Within vdW-DF2, a (100)-cut slab of MnAlGe (ca. 10 Å thick, outermost manganese exchanged for iron) is found to have a total magnetic moment per atom of 0.68 Bohr magnetons per atom.

A (100)-oriented surface of Ru2CoCuAl2 (Cmmm, no. 65) (slab thickness = 8.2 Å) was studied in r²SCAN, where its total magnetic moment per atom equals 0.47 Bohr magnetons per atom.